Simulation summary

rev-vdW-DF2 gives CH₃CH* → CH₂CH* + H* on Al/Rh-terminated RhAl(110) (remark: not checked against measurements) a ΔEr (each adsorbed species calculated separately) of -0.34 eV.

rev-vdW-DF2 predicts that an ordered monolayer of the carboxylic acid C13H26O2 (R-COOH → RCOO* + H*, R = dodecyl, H* on a surface anion) on pristine m-HfO₂(1̄11) (Γ = 4.58 molecules nm⁻², 2/cell) (remark: this kind of calculation missed its lab check; such tilts were far too large) has a mean polar angle of the tail axes w.r.t. the surface normal of 42 deg.

optB88-vdW//rev-vdW-DF2 gives SiClN(C(CH₃)(NCH(CH₃)₂))(CH(CH₃)₂)* → iPr-amd* + SiCl* on the Si-terminated CoSi₂(111) surface (iPr-amd: N,N'-diisopropylacetamidinate) (remark: not checked against measurements) a ΔEr (each adsorbed species calculated separately) of 0.30 eV.

r²SCAN+rVV10 predicts that a free-standing (001) film of 7 cation layers cut from brookite (Pbca) TiO2 (indexed on a 9.2 × 5.4 × 5.1 Å cell, bare) (remark: this method missed its lab check) has an expansion (+) or contraction (−) of the 1–2 cation layer spacing relative to bulk (numbering starts at the outermost layer, both faces averaged) of 9.2 %, an expansion (+) or contraction (−) of the 2–3 cation layer spacing relative to bulk (numbering starts at the outermost layer, both faces averaged) of -0.2 % and an expansion (+) or contraction (−) of the 3–4 cation layer spacing relative to bulk (numbering starts at the outermost layer, both faces averaged) of -0.2 %.